Calculated properties

Formula & Functional & Remark & Segregation energy from its most stable site in bulk Mo (negative if bound) [eV] \\
\hline
Al diffusion along the Mo Σ13(431)[$\bar{1}$11] symmetric tilt GB (bcc) & RPBE & the same calculation in r2SCAN missed its lab check & -0.11 \\